{"compound": "tetragonal Al4Cu5", "space_group": "I4/mmm", "method": "r2SCAN", "heat of formation [eV atom⁻¹]": -0.16}
{"compound": "tetragonal Rh4MgSc5", "space_group": "P4/mmm", "method": "r2SCAN", "heat of formation [eV atom⁻¹]": -0.87}